Simulation summary

A Zn atom (bonded to 3 O; to 4 O without the defect; 2.40 Å from the defect) at an O vacancy (charge 0; the missing O was bonded to 2 Ga and 1 Zn; nearest metals Ga at 1.5 Å, Ga at 1.6 Å, Zn at 2.4 Å, Ga at 3.3 Å and Zn at 3.5 Å) in amorphous multicomponent oxide with In, Ga and Zn cations in a mole ratio of 1:3:6 was studied in HSE06 on r2SCAN geometries (remark: such values missed their lab check; a learned potential made the glass), where its ⁶⁷Zn quadrupole coupling C_Q (eQV_zz/h) equals 54.9 MHz.
Within rev-vdW-DF2, solid Al(C13H25N2)(C4H9)2 (C13H25N2 has SMILES CC(=CC(C)=NC(C)(C)C)[N-]C(C)(C)C, C4H9 has SMILES [CH2-]C(C)C) (molecular crystal, space group P21/c, Z = 4 in the primitive cell) (remark: this method missed its lab check on differences between like compounds; this functional's sublimation energies depend on the pseudopotentials) is found to have a static sublimation energy without vibrational contributions of 136.6 kJ mol⁻¹, a Δ_subH at 298 K (approximated by static Δ_subE − 2RT) of 131.6 kJ mol⁻¹, an E(unrelaxed isolated molecule) − E(crystal per molecule) of 141.0 kJ mol⁻¹ and a molecular relaxation energy (gas-phase minimum minus isolated molecule at its crystal geometry) of -4.4 kJ mol⁻¹.
gaseous ScCl2(OiPr) (name: dichloro(isopropoxo)scandium) was studied in G0W0@ωB97X-D3(BJ)//ωB97X-D3(BJ) (remark: not checked against measurements), where its vertical ionization energy from occupied level 13 (counted from the HOMO, degenerate levels as one) equals 16.8 eV, its vertical ionization energy from occupied level 14 (counted from the HOMO, degenerate levels as one) equals 19.8 eV, its vertical ionization energy from occupied level 15 (counted from the HOMO, degenerate levels as one) equals 22.9 eV, its vertical ionization energy from occupied level 16 (counted from the HOMO, degenerate levels as one) equals 23.9 eV, its vertical ionization energy from occupied level 17 (counted from the HOMO, degenerate levels as one) equals 24.5 eV and its vertical ionization energy from occupied level 18 (counted from the HOMO, degenerate levels as one) equals 30.5 eV.
Lithium at the molybdenum position (Li_Mo) in hexagonal molybdenum ditelluride was studied in HSE06, where its (−/0) defect level above the top of the valence band equals 0.32 eV and its (−/0) defect level below the bottom of the conduction band equals 0.89 eV.
Within rev-vdW-DF2//r2SCAN+rVV10, the reaction Te(C2H5)2(g) → TeC2H5* + C2H5* (dissociative adsorption; TeC2H5 goes to the In atom and C2H5 to the P atom) at two bonded surface atoms (bare In and bare P) on clean InP(110) (1.47 nm² cell) (remark: not checked against measurements) is found to have a reactant adsorption energy (negative if bound) of -1.37 eV and a ΔE_rxn (separated reactants → product) of -1.66 eV.
Within PBE0-D3(BJ)//ωB97X-D3(BJ), e⁻ + GeH3(hmds) → GeH3 + hmds⁻ (gas-phase DEA) (hmds: bis(trimethylsilyl)amido) (remark: not checked against measurements) is found to have a thermochemical threshold Eth(0 K) of 1.22 eV.
Within rev-vdW-DF2, the saddle-point configuration for an inward F hop at the Si-terminated Mo3Si(110) surface (the weakest-bound atom of a 10.3 F atoms/nm² adlayer (7 per cell), others kept on the surface, between its most stable site within 2.15 Å below the surface and that 2.15–4.3 Å deep) is found to have a largest atomic displacement in the host lattice caused by all the cell's fluorine atoms together of 0.60 angstrom and a substrate deformation energy per supercell caused by all its F atoms of 3.95 eV.
the reaction Rh(EtCp)(CO)2* → Rh(EtCp)(CO)* + CO* on Rh(111) precovered with 10.2 O per nm² (A = 1.57 nm²) was studied in harmonic transition-state theory on r2SCAN+rVV10//rev-vdW-DF2 (remark: the same calculation in rev-vdW-DF2 missed its lab check on clean surfaces' barriers; the slab's lower magnetic state isn't used; may be too fast, as any rise to the separated fragments isn't counted), where its log10 of the forward rate constant in s⁻¹ at 200 °C equals 10.4, its log10 of the forward rate constant in s⁻¹ at 300 °C equals 10.8, its log10 of the forward rate constant in s⁻¹ at 400 °C equals 11.0 and its log₁₀ of the reaction probability per gas-surface collision at 300 °C, without blocking by the layer equals 0.0.